According to LAK, monoclinic AlGa2LuO6 (space group Cm) has an electron effective mass of 0.34 m_e.
At the PBEsol level, tetragonal ordered Hf0.2Zr0.8O2 (space group I4/m) shows an electron effective mass of 0.79 m_e.
According to PBE+D3(BJ), Mg2CdCaSe4 (space group Cm) (+3% biaxial strain in the (001) plane, other dimensions held) has an electron effective mass of 0.19 m_e.
At the PBEsol level, wurtzite CdSe (space group P63mc) (at 2 GPa) shows an electron effective mass of 0.06 m_e. Experiment gives CdSe (P63mc) at ambient pressure an electron mass of 0.13 m_e (mean value).
At the LDA level, a 2D slab of SnS2 shows an electron effective mass of 0.39 m_e.
According to PBEsol, MgZn3O4 (space group R3m) (+2% uniaxial strain along [1-100]) has an electron effective mass of 0.18 m_e.
According to SCAN, orthorhombic NaOH (+3% isotropic strain within the (001) plane) has an electron effective mass of 0.51 m_e.
At the r²SCAN level, monoclinic Zn2Cd2SSe3 (space group Pm) shows an electron effective mass of 0.12 m_e.
According to PBE, monoclinic Sn2GeSi3N8 (space group Pm) (+2.4% axial strain in the [001] direction) has an electron effective mass of 0.31 m_e.
At the LDA level, GaScAl2O6 (space group R3) (-2.25% biaxial strain in the (0001) plane) shows an electron effective mass of 0.47 m_e.
At the PBEsol level, trigonal ScCuCs2Cl6 (space group P-3m1) (-1.5% isotropic strain within the (11-20) plane) shows an electron effective mass of 1.42 m_e.
At the r²SCAN level, WMoO6 (space group Cmm2) (-1.5% uniaxial strain along [001]) (remark: doubtful) shows an electron effective mass of 0.46 m_e.
At the PBE level, orthorhombic CsGeI2Br (space group Pmmm) (+2% isotropic strain within the (001) plane) shows an electron effective mass of 0.22 m_e.
According to r²SCAN, orthorhombic NbAlPb2O6 (space group Amm2) (remark: doubtful) has an electron effective mass of 0.89 m_e.
At the PBE level, tetragonal Sn2CaBaO6 (space group P4/mmm) shows an electron effective mass of 0.17 m_e.
At the PBEsol level, orthorhombic Al2InAs2Sb (space group Imm2) shows an electron effective mass of 0.05 m_e.
According to optB86b-vdW, SnSiO4 (space group P21) (+0.75% shear strain between [001] and [010]) has an electron effective mass of 0.57 m_e.
At the PBEsol level, rhombohedral SnBaPCl (space group R3m) (remark: doubtful) shows an electron effective mass of 0.51 m_e.
At the PBEsol level, orthorhombic InYBa2Se5 (space group Cmc21) (+4.5% isotropic strain within the (001) plane) shows an electron effective mass of 0.20 m_e.
According to PBE, ZnGeCl6 (space group R-3) has an electron effective mass of 0.54 m_e.
According to GFN1-xTB (tight binding), WMo3S8 (space group Pmm2) (+3% biaxial strain in the (010) plane) (remark: doubtful: it relaxed to a cell whose proportions differ from the given one's by over 8%) has an electron effective mass of 0.77 m_e.
At the PBEsol level, tetragonal ordered Ge0.5Si0.5O2 (space group I41md) (+0.5% axial strain in the [110] direction) shows an electron effective mass of 0.34 m_e.
At the mBJ level, rhombohedral TiMgO3 (space group R3m) shows an electron effective mass of 1.36 m_e.
At the PBE level, GeSc2S2Te2 (space group Imm2) (remark: doubtful: the gap is so narrow that the bands may be inverted) shows an electron effective mass of 0.71 m_e.